Calculated properties

r2SCAN predicts that ZrCuAl$_{2}$ in Cmcm has an e-ph coupling constant of 0.621 and an electron mean free path at room temperature of 3.075 nm.